DFT results

Calculations on 2H-SiC (space group #186) (+1.6% uniaxial strain along [1-100], other dimensions held) with PET-OMat-S (machine-learned potential) yield an elastic strain energy of 4.053 meV per atom and a uniaxial stress (tension positive) of 7.612 GPa.
With DFT (LDA), we obtain for MnGa2 (space group #123) an electronic density of states near the Fermi level (within about 0.2 eV) of 0.510 states/eV per atom, an average v_F of 3.675 10⁵ m/s, a spin polarization near the Fermi level of -1.26 % and a largest atomic spin magnetic moment of 1.469 Bohr magnetons.